Calculated properties

[r2SCAN+rVV10] NiAg2Cu2Ir2 (No. 1), P1-type order, 46% pairs of dissimilar atoms (remark: doubtful: it includes the strain energy of another functional's geometry): E_rel (reference: Cm ordering, 82% unlike pairs) = -107.1 meV/atom
[PBEsol] YSO (P1), Cm order with 64% unlike pairs: E_rel (reference: Cm ordering, 82% unlike pairs) = 26.33 meV/atom